DFT results

According to LDA, a two-dimensional crystal of VNbS4 (+1% uniaxial strain along the shortest lattice vector) has an electronic DOS in a window of about ±0.2 eV centered on the Fermi energy of 0.916 states/eV per atom and a maximum site-projected spin moment of 0.000 Bohr magnetons.
According to r2SCAN, cubic VFe2Al [Fm-3m] (uniaxial [001] strain of -4.5%) has a lowest optical phonon frequency at Γ (imaginary shown as negative) of 252.8 1/cm.
At the PBEsol level, rhombohedral HfTi4Al2N7 [R3m] shows an electronic DOS in a window of about ±0.4 eV centered on the Fermi energy of 0.303 states/eV per atom.
At the rev-vdW-DF2 level, MnVS3 [C2] (on the lattice of MnPS3) shows a ⟨dNN⟩ of 2.251 Å and a ⟨d⟩ from the V site to its 4 NNs of 2.219 Å.
At the PET-OMat-S (machine-learned potential) level, VNbN2 [P-6m2] (+3% biaxial strain in the (11-20) plane) shows an energy difference ΔE with respect to the unstrained lattice of 30.03 meV per atom and a mean biaxial stress (tension positive) of 15.62 GPa.
At the GFN1-xTB (tight binding) level, monoclinic silicon [C2/m] (uniaxial [100] strain of +1.2%) shows a lowest optical phonon frequency at Γ (imaginary shown as negative) of 89.54 1/cm.
According to PET-OMat-S (machine-learned potential), KLaZr2Se6 [P4/mmm] has an average volume per atom of 29 Å^3/atom.
At the SCAN level, monoclinic ScGeSbTe4 [P2] (remark: doubtful: it includes the strain energy of another functional's geometry) shows a formation energy per atom of -0.4 eV per atom.